Crystal, Space group, System, Theory, Lowest optical phonon at the zone centre (negative if imaginary) [cm⁻¹]
BaIn2Ga2, No. 139, under an applied pressure of 4 GPa, HSEsol+SOC, 27.59